DFT results

| compound | method | remark | interlayer normal stiffness [GPa/nm] |
|---|---|---|---|
| bilayer GeP | r2SCAN+rVV10 | this method failed a lab check: normal stiffness | 29.5 |